First-principles data

According to r²SCAN+rVV10, harmonic, tetragonal MgTlLiTe2 (space group I-4m2) (element: Tl) has a minimum optical phonon frequency at q = 0 (r2SCAN, imaginary given as negative) of 14 cm⁻¹, a highest Γ-point phonon frequency without LO-TO splitting (r2SCAN) of 333 cm⁻¹, a minimum r2SCAN phonon frequency at cell-doubling zone-boundary points (negative if imaginary) of 8 cm⁻¹, a most negative vibrational frequency with the r2SCAN meta-GGA (0 if all frequencies are real) of 0 cm⁻¹, an upper limit of the r2SCAN phonon spectrum of 372 cm⁻¹ and a ⟨ω_ph⟩ (r2SCAN) of 146 cm⁻¹.

According to HSE, tetragonal MoSiO5 (space group P4/nmm) has a computed band-gap energy of 3.2 eV.

According to r²SCAN, the (111) surface plane of cubic RhNiSc2 (space group Fm-3m) (without spin polarization) has a work function Φ of 3.4 eV.

According to r²SCAN+rVV10, orthorhombic InSr2RbBr6 (space group Pmn21) has a V/N of 36 Å^3/atom.

At the GGA-PBE level, LiMn2CrO6 (space group R3) shows a theoretical density of 4.70 g cm⁻³, a ΔE vs. competing phases of 33 meV per atom and a crystal binding energy relative to isolated atoms of 5.08 eV atom⁻¹.

At the r²SCAN level, monoclinic Al2HgTe4 (space group C2/m) shows a computed minimum direct energy gap of 1.71 eV.

At the HSE level, monoclinic YLuLi2O4 (space group P21) shows a computed band-gap energy of 5.7 eV.

According to r²SCAN, EuB2O3F2 (space group P21) has a theoretical density of 5.43 g cm⁻³, a ΔE vs. competing phases of 30 meV per atom and a crystal binding energy relative to isolated atoms of 6.24 eV atom⁻¹.